{"formula": "rhombohedral Li2IrReO6", "sg": "R3, no. 146", "xc": "PBEsol", "a [Å]": 5.063, "cell length c [Å]": 13.32, "ρ [g cm⁻³]": 8.229, "average distance from each atom to its closest neighbor [Å]": 1.921}